Calculated properties

Q: What does r²SCAN+rVV10 give for butyl(dimethylamino)dimethylsilane adsorbed on bare W(110) surface (surface cell area 1.13 nm²) (remark: crowded by its periodic images)?
A: The minimum interatomic distance between N of the adsorbed molecule and W of the substrate surface is 2.41 angstrom, the maximum Si-N bond elongation upon adsorption is 6 % and the net Bader charge of the adsorbed molecule is -0.13 e.